Task: estimate the TPSS result for Ni3In3Sb2 (Pmm2) (on the lattice of Ag3In3Sb2).
Answer: density of states within about 0.2 eV of the Fermi energy 0.800 states/eV per atom

Task: estimate the r²SCAN result for tetragonal FePdCo$_{2}$ (I4/mmm) (+2.4% (001) biaxial strain, out-of-plane dimension fixed).
Answer: density of states within about 0.2 eV of the Fermi energy 0.753 states/eV per atom, ⟨v$_{F}$⟩ 3.803 10⁵ m/s, spin polarisation in the vicinity of the Fermi level -66.19 %, largest single-site spin moment (m$_{max}$) 3.096 μ_B, strain energy 15.67 meV per atom and average in-plane stress (tensile positive) 8.181 GPa

Q: What does PW91 give for Mg2Pb (Fm-3m) (-3% uniaxial strain along [001])?
A: The density of states within about 0.2 eV of the Fermi energy is 0.095 states/eV per atom, the strain energy is 3.568 meV per atom and the tension-positive uniaxial stress is -1.384 GPa.

Q: What does PBE give for tetragonal TiZrN$_{2}$ (P4/mmm) (at 2 GPa)?
A: The density of states within about 0.2 eV of the Fermi energy is 0.421 states/eV per atom and the ⟨v$_{F}$⟩ is 7.248 10⁵ m/s.

Task: estimate the PBEsol result for GdYSb2 (R-3m) (remark: doubtful: the average over energy may be far from the value at the Fermi level itself, and can even change the other way).
Answer: density of states within about 0.2 eV of the Fermi energy 0.164 states/eV per atom, ⟨v$_{F}$⟩ 5.405 10⁵ m/s and spin polarisation in the vicinity of the Fermi level -0.09 %

Experimentally, Fe0.5Ni0.5 (alloy, Fm-3m) has an ordered moment of 2.6 μB (for Fe, neutron diffraction and magnetometry).
Task: estimate the PBE result for tetragonal NiFe (P4mm) (Cmm2 starting geometry).
Answer: density of states within about 0.2 eV of the Fermi energy 0.776 states/eV per atom, spin polarisation in the vicinity of the Fermi level -45.09 %, largest single-site spin moment (m$_{max}$) 2.649 μ_B and energy difference ΔE with respect to the P4mm phase -0.65 meV per atom

Q: What does LDA give for orthorhombic Mn$_{2}$Fe$_{3}$Pt$_{3}$ (Pmm2) (lattice parameters set to Mn$_{2}$Fe$_{3}$Co$_{3}$ values)?
A: The density of states within about 0.2 eV of the Fermi energy is 1.089 states/eV per atom and the largest single-site spin moment (m$_{max}$) is 0.000 μ_B.

Q: What does optB86b-vdW give for tetragonal Sr$_{2}$BiNbO$_{6}$ (P4/mmm)?
A: The density of states within about 0.2 eV of the Fermi energy is 0.131 states/eV per atom.